First-principles data

Task: estimate the r2SCAN+rVV10 result for cubic BaK4O12U3 (space group Im-3m, #229).
Answer: bulk modulus B 103 GPa

Q: What does r2SCAN give for rhombohedral As2Li4Sr (space group R-3m, #166)?
A: The atomic volume is 19.2 Å³ per atom.

Task: estimate the r2SCAN result for monoclinic H6Li3Mn (space group P21/c, #14).
Answer: atomic volume 7.7 Å³ per atom

Experiment gives O2Sn (P42/mnm) a cohesive energy of 4.76 eV per atom (heats of formation). Experiment gives O2Sn (rutile, P42/mnm) a density of 6.85 g/cm³.
Task: estimate the r2SCAN+rVV10 result for pyrite-type O2Sn.
Answer: density ρ 7.60 g/cm^3, ΔE vs. competing phases 84 meV/atom and cohesive energy (E_coh) 4.92 eV per atom

Q: What does r2SCAN give for HfOs2 (space group Fd-3m)?
A: The formation energy is -0.35 eV per atom.

Q: What does r2SCAN give for tetragonal NbO6Rb2Ta (space group P4mm, #99)?
A: The density ρ is 5.54 g/cm^3, the ΔE vs. competing phases is 23 meV/atom and the cohesive energy (E_coh) is 6.06 eV per atom.

Task: estimate the r2SCAN result for tetragonal H10K2Li2Mg3 (space group I4/mmm, #139).
Answer: computed band-gap energy 3.67 eV

Q: What does r2SCAN+rVV10 give for rhombohedral Bi2I10Sn3Sr2 (space group R3m, #160)?
A: The formation energy is -0.94 eV per atom.

Q: What does vdW-DF-cx give for β-SnF2 (space group P212121)?
A: The total magnetic moment per atom is 0.00 Bohr magnetons per atom.

Task: estimate the r2SCAN+D4 result for H2IBrO2 (space group P-1).
Answer: strongest IR peak position 3409 cm⁻¹, IR intensity of the strongest mode 2618 km/mol per formula unit, total IR intensity per unit volume 37.38 km/mol per Å³ and maximum zone-center phonon frequency without the nonanalytic correction 3567 cm⁻¹

Q: What does r2SCAN+rVV10 give for tetragonal Cs2S5Sn2 (space group I-42m, #121)?
A: The total magnetic moment per atom is 0.00 Bohr magnetons per atom.

Task: estimate the PBE result for hexagonal As4CaRh6 (space group P-6m2, #187).
Answer: bulk modulus B 170 GPa

Task: estimate the PBE result for orthorhombic BC5Li2 (space group Cmcm, #63).
Answer: total magnetic moment per atom 0.00 Bohr magnetons per atom

Q: What does r2SCAN give for monoclinic Cu2Ni3O5 (space group C2/c, #15)?
A: The largest site-resolved magnetic moment is 1.57 μ_B and the volume magnetization μ0M is 0.00 T.

Q: What does a learned potential, which relaxed it where DFT didn't give for monoclinic CuIO2Pb2 (space group C2/m, #12)?
A: The volume V from ML-potential-only geometry optimization is 22.76 Å³ per atom, the formation energy ΔEf predicted by a machine-learned interatomic potential (MLIP) for its own relaxed structure is -0.875 eV per atom and the energy above the convex hull after relaxation with a machine-learned potential alone is 22 meV/atom.

Q: What does HSE06 give for tetragonal BrO2PbY (space group I4mm, #107)?
A: The computed minimum vertical gap between the valence and conduction bands is 4.07 eV.